First-principles data

Compound; System; Functional; Remark; Largest change in C-C bond length on adsorption [Å]
Ti(OiPr)4 adsorbed on bare C54-TiSi2(001); coverage 0.64 per nm², intact; r2SCAN+rVV10; "the thin slab distorts; the surface is metastable, as it has a lower form"; 0.017
(2,4-dimethylpentadienyl)(ethylcyclopentadienyl)ruthenium adsorbed on bare β-Mo2N(001); coverage 0.69 per nm², intact; r2SCAN+rVV10; "partly dissociated, with a bond stretched by over 18%; the surface is metastable, as it has a lower form"; 0.057
tricarbonyl(1,3-cyclohexadiene)ruthenium adsorbed on bare Cu2O(111); coverage 0.81 per nm², intact; r2SCAN+rVV10; a bond of the surface opens; -0.030